Computed values

## (100) tetragonal FeRh$_2$Sn surface (I4/mmm), 4.1 Å thick film
HSE06 results
electronic DOS in a window of about ±0.2 eV centered on the Fermi energy: 0.503 states/eV per atom
near-E$_F$ spin polarization: -20.16 %
largest local magnetic moment (spin contribution): 3.698 μ_B

## Li, (0001) slab, ca. 15 Å thick, outermost lithium exchanged for silver
LDA (VWN) results
electronic DOS in a window of about ±0.2 eV centered on the Fermi energy: 0.383 states/eV per atom

## (10-10) rhombohedral AgCuNiSn surface (R-3m), 5.0 Å thick film
PBEsol results
electronic DOS in a window of about ±0.2 eV centered on the Fermi energy: 0.643 states/eV per atom

## monoclinic Hf$_2$VS$_4$Te$_2$ (C2/m)
PBEsol+SOC results
remark: doubtful
electronic DOS in a window of about ±0.2 eV centered on the Fermi energy: 0.531 states/eV per atom

## (010) orthorhombic Ta$_2$NbW$_3$ surface (Cmmm), 13.6 Å thick film
r²SCAN results
electronic DOS in a window of about ±0.2 eV centered on the Fermi energy: 0.798 states/eV per atom

## tetragonal In$_4$SbSe$_3$ (I4/mmm)
r2SCAN-L results
electronic DOS in a window of about ±0.2 eV centered on the Fermi energy: 0.372 states/eV per atom

## (101) tetragonal Sr$_3$Ti$_2$O$_6$ surface (I4/mmm), 11.5 Å thick film
HISS results
electronic DOS in a window of about ±0.2 eV centered on the Fermi energy: 0.183 states/eV per atom

## (11-20) trigonal RhCu$_2$Al$_3$ surface (P-3m1), 4.2 Å thick film
HISS results
remark: doubtful
electronic DOS in a window of about ±0.2 eV centered on the Fermi energy: 0.291 states/eV per atom

## (010) orthorhombic Ca$_3$Mg$_2$In$_2$ surface (Immm), 10.0 Å thick film
PBEsol results
electronic DOS in a window of about ±0.2 eV centered on the Fermi energy: 0.841 states/eV per atom

## (11-20) trigonal Ru$_5$RhPt$_2$ surface (P3m1), 6.8 Å thick film
MS0 results
electronic DOS in a window of about ±0.2 eV centered on the Fermi energy: 1.266 states/eV per atom

## (100) monoclinic Pd$_8$InAl$_2$ surface (C2/m), 19.3 Å thick film
r²SCAN results
electronic DOS in a window of about ±0.2 eV centered on the Fermi energy: 0.388 states/eV per atom

## (010) monoclinic Au$_5$Sn$_2$Sb$_2$ surface (C2/m), 4.4 Å thick film
HSE06 results
remark: doubtful
electronic DOS in a window of about ±0.2 eV centered on the Fermi energy: 0.390 states/eV per atom